Computed values

CaPO3F (space group P21/m) by r2SCAN meta-GGA -> crystal density 2.91 g/cm3, ΔE vs. competing phases 47 meV atom⁻¹, cohesive energy 5.53 eV/atom
Ba3WO5Cl2 (space group Imm2) by r²SCAN+rVV10 (remark: without LO-TO splitting) -> top zone-centre optical mode 791 cm⁻¹
YZn3N3 (space group P63/m) by HSE06 hybrid DFT -> average volume per atom 14 Å³/atom
TlBa2BiS4 (space group C2/m) by r²SCAN+rVV10, averaged at 300 K -> ⟨mh*⟩ 0.38 m_0
Tl5Cu9Te10 (space group I-4) by r2SCAN meta-GGA -> formation energy per atom -0.2 eV/atom
Tl2BaW2O8 (space group R-3m) by r2SCAN meta-GGA -> average electron effective mass 2.05 m_0
PbHgP2Se6 (space group P-1) by r²SCAN, of the electrons alone, at long wavelengths -> refractive index 2.776, optical birefringence 0.607
NaMgVO4 (space group Cmcm), temperature: 300, mass of: Na, mass: 6.9 by Boltzmann equation in r²SCAN, with Na's mass set to 6.9 -> directionally averaged κL at room temperature from the r2SCAN phonon BTE with one element's mass altered 3.12 W/m·K, r2SCAN Boltzmann-transport lattice thermal conductivity κl along the best-conducting direction at room temperature after mass substitution on one element 3.23 W/m·K, r2SCAN BTE phonon thermal conductivity κph in the direction of poorest heat conduction at room temperature, with one element assigned a different mass 3.02 W/m·K, ratio of maximum to minimum directional lattice thermal conductivity at room temperature from the Boltzmann transport equation with r2SCAN and an altered atomic mass for one element 1.07, direction-averaged κL at room temperature without isotope scattering (r2SCAN phonon BTE, modified atomic mass for one element) 3.13 W/m·K, mean phonon Γ/ω at room temperature (r2SCAN BTE, atomic mass of one species altered) 5.0 %
KNaB2O4 (space group R3) by HSE06 hybrid DFT -> computed direct gap Eg^dir 6.04 eV
HfTc4Ga (space group Cmmm) by r2SCAN meta-GGA -> formation energy per atom -0.4 eV/atom
KHgBrCl (space group I4/mmm) by r²SCAN+rVV10 -> computed energy band gap 0.6 eV
MgRh4Ir4 (space group I4/mmm) by DFT (PBEsol) -> average volume per atom 14 Å³/atom
CaO (space group P63/mmc) by HSE06 hybrid DFT -> computed direct gap Eg^dir 5.76 eV; vs experiment: CaO (NaCl type, Fm-3m): smallest direct gap = 6.88 eV (single crystal, 2 K, direct gap at X point)
RbNa2BN2 (space group I4/mmm) by r²SCAN, of the electrons alone, at long wavelengths -> refractive index 1.768, optical birefringence 0.122
LuYB2O6 (space group P-1) by r2SCAN meta-GGA -> computed energy band gap 5.9 eV
antiperovskite Mg3SbN by HSE06 hybrid DFT -> formation energy per atom -0.7 eV/atom